With WC, we obtain for Al3SiCP2N (space group Pm) (Pm atomic arrangement with 46% mixed pairs) (remark: doubtful: it includes the strain energy of another functional's geometry) an energy per atom referenced to the Pm-ordered phase with 62% unlike pairs of 90.81 meV atom⁻¹. Calculations on C6H2F4 (space group P2_1/c) (under 2 GPa) with r2SCAN+D3(BJ) yield a lowest zone-center optical phonon frequency (negative if imaginary) of 47.79 cm-1. Calculations on C2H4Sb4 (space group Cc) with rVV10 yield a lowest zone-center optical phonon frequency (negative if imaginary) of 20.90 cm-1. Calculations on In4Ga3P5Bi2 (space group R3m) with WC yield a calculated bandgap of 0.00 eV. Calculations on Ni2PdCo3 (space group P3m1) with MACE-MPA-0 (machine-learned potential) yield a ΔHf of 0.07 eV atom⁻¹. Calculations on Al4FeCr3 (space group P4/mmm) with mBEEF (remark: not the ground state) yield a reflectance (589 nm) of 47.41 %, an index of refraction at 589 nm of 3.476, an absorption index k at 589 nm of 2.530, an index of refraction at 193 nm of 2.385 and an absorption index k at 193 nm of 2.073. With PBEsol, we obtain for AlIn2Sc2N5 (space group R3m) an orientationally averaged effective hole mass (harmonic average) of 0.562 m_0. Calculations on Bi2Sr2O2Se3 (space group C2/m) (+1.5% biaxial strain parallel to (001)) with r²SCAN yield a calculated smallest direct gap of 1.491 eV.